DFT results

* Rb2KPdO2 (Pnnm, No. 58): r²SCAN+rVV10 mean electron mass 34.00 m_e
* Cu3HfTe4 (P-43m, No. 215): r²SCAN+rVV10 unscreened plasma energy of free electrons 2.55 eV, lowest plasmon 16.10 eV, sunlight absorbed by an opaque piece 71 %, daylight through a 10 nm film 69 %, mean interband ε2 from 800 to 2500 nm 3.7
* HgPuI3 (P-1, No. 2): r²SCAN+rVV10 hole density of states mass 4.7 m_e, effective density of valence states at 300 K 2.5e+20 per cm³, distance to the next valence band of its spin 0.00 eV
* Ca3Y4S8 (C2/m, No. 12): r2SCAN meta-GGA elastic constant (C46) -0.2 GPa